{"formula": "AmRbPo2", "sg": "R-3m", "xc": "r²SCAN+rVV10", "orbital-resolved DOS at EF for Am 6d (eV⁻¹ per Am atom)": 0.12, "orbital-resolved DOS at EF for Am 5f (eV⁻¹ per Am atom)": 1.95, "orbital-resolved DOS at EF for Po 6p (eV⁻¹ per Po atom)": 0.60}